First-principles data

We ran MS2 on a Hf-for-Nb substitution (Hf_Nb) (site 5 of 6) in C2N2Nb3Ti (P3m1) (doped with 16.7% hafnium) and found that its electronic density of states near the Fermi level (within about 0.4 eV) is 0.533 states/eV per atom. When a Ge-for-As substitution (Ge_As) in AlAsGaN (P3m1) (1 out of 9) is calculated with vdW-DF-cx, the electronic density of states near the Fermi level (within about 0.4 eV) is 0.159 states/eV per atom. When an Ag-for-Cu substitution (Ag_Cu) (next to 9 Al and 3 Cu) in Al5Cu3 (Pm) (doped with 16.7% silver) is calculated with PBE+D3, the electronic density of states near the Fermi level (within about 0.4 eV) is 0.333 states/eV per atom. We ran DFT (PBEsol) on Bi2Rh3S2 (C2/m) and found that its electronic density of states near the Fermi level (within about 0.4 eV) is 0.499 states/eV per atom. When a Sn-for-Sb substitution (Sn_Sb) in ordered InP0.5Sb0.5 (R-3m) (doped with 14.3% tin) is calculated with DFT (PBEsol), the electronic density of states near the Fermi level (within about 0.4 eV) is 0.436 states/eV per atom. When ZrAl3 (zirconium trialuminide) (Fmmm) is calculated with PW91, the electronic density of states near the Fermi level (within about 0.4 eV) is 0.284 states/eV per atom. We ran r2SCAN meta-GGA on a Ti-for-Hf substitution (Ti_Hf) in ordered Hf0.5Zr0.5N (P-3m1) (1 out of 8) and found that its electronic density of states near the Fermi level (within about 0.4 eV) is 0.254 states/eV per atom. When Zr3CN2 (I4/mmm) is calculated with WC, the electronic density of states near the Fermi level (within about 0.4 eV) is 0.253 states/eV per atom. We ran LAK on Al3As2InN2 (P3m1) and found that its electronic density of states near the Fermi level (within about 0.4 eV) is 0.068 states/eV per atom. When CGe5Si5Sn (Pm) is calculated with SCAN, the electronic density of states near the Fermi level (within about 0.4 eV) is 0.097 states/eV per atom. We ran DFT (PBEsol) on a Ta-for-Nb substitution (Ta_Nb) in NbO (niobium monoxide) (Pm-3m) (1 out of 12) and found that its electronic density of states near the Fermi level (within about 0.4 eV) is 0.387 states/eV per atom. When a neutral Pd vacancy (V_Pd) in L10 PdPt (P4/mmm) (32 atoms/cell) is calculated with DFT (PBE) (remark: doubtful), the electronic density of states near the Fermi level (within about 0.4 eV) is 1.523 states/eV per atom.